MACE-MPA-0 (machine-learned potential) predicts that Rb2Pd3S4 (space group No. 70) has a cell volume per atom of 26 Å^3/atom. GFN1-xTB (tight binding) gives Ga6AlN7 (space group C2/m) (+0.5% biaxial strain in the (100) plane) (remark: doubtful: it relaxed to a cell whose proportions differ from the given one's by over 8%) an E(ε) − E(0) of 0.348 meV per atom and an average in-plane stress (tensile positive) of 0.942 GPa. SevenNet-l3i5 (machine-learned potential) gives SnSi7C8 (space group P3m1) (+1.5% uniaxial strain along [11-20]) an E(ε) − E(0) of 2.388 meV per atom and a tension-positive uniaxial stress of 4.569 GPa. r2SCAN predicts that Sr3CdCrO6 (space group R-3c) has a magnetic moment per atom of 0.0 Bohr magnetons per atom. PBE+D3(BJ) gives CaMgCl4 (space group No. 12) (uniaxial strain ∥ [010]: -1%) an E(ε) − E(0) of 0.387 meV per atom and a tension-positive uniaxial stress of -0.502 GPa. LDA predicts that CoPt2Fe (space group No. 123) (lattice parameters set to CoNi2Fe values) has a magnetic moment per atom of 1.0 Bohr magnetons per atom. HSE06 gives CdBe4Se5 (space group No. 119) a calculated electronic band gap of 3.2 eV. PBE+D3(BJ) gives ordered AlSb0.25As0.75 (space group No. 25) an electron effective mass of 0.20 mₑ. PBE predicts that ordered Ge0.5Si0.5O2 (space group No. 82) has a lattice constant a of 5.044 Å, a cell length c of 7.501 Å, a theoretical density of 2.866 g cm⁻³ and a mean nearest-neighbor separation of 1.657 Å. PBEsol predicts that ordered W0.5Mo0.5N (space group No. 164) (uniaxial strain ∥ [1-100]: -1.5%) has a N(E) within ~0.2 eV of EF of 0.435 states/eV per atom, a Fermi velocity averaged over the Fermi surface of 7.436 10⁵ m/s, an E(ε) − E(0) of 3.823 meV per atom and a tension-positive uniaxial stress of -8.078 GPa. vdW-DF2 predicts that Li4SiGeO6 (space group No. 8) (uniaxial strain ∥ [001]: -2.4%) has an electron effective mass of 0.64 mₑ. SevenNet-0 (machine-learned potential) gives HfZr2TiO8 (space group R3m) a heat of formation of -3.2 eV per atom.